compound & case & functional & V effective coordination number & average length of bonds to V [Å] & Zr effective coordination number & average length of bonds to Zr [Å] & O effective coordination number & average length of bonds to O [Å] \\
\hline
polar orthorhombic (Pca21) ZrO$_{2}$ with V on 6.25% of the cation sites and N on 3.12% of the anion sites & σ = 0, single SQS configuration, Zr$_{30}$V$_{2}$O$_{62}$N$_{2}$ & r2SCAN+rVV10 & 3.9 & 1.828 & 6.6 & 2.139 & 3.3 & 2.129 \\
polar orthorhombic (Pca21) ZrO$_{2}$ with V on 3.12% of the cation sites and N on 1.56% of the anion sites & σ = 0, single SQS configuration, Zr$_{31}$VO$_{63}$N & r2SCAN+rVV10 & 3.9 & 1.835 & 6.7 & 2.143 & 3.4 & 2.138 \\